Simulation summary

| Compound | Space group | Functional | Electronic density of states near the Fermi level (within about 0.2 eV) [states/eV per atom] | Mean Fermi velocity ⟨vF⟩ [10⁵ m/s] |
|---|---|---|---|---|
| Nb | Fm-3m | PBEsol | 1.505 | 4.989 |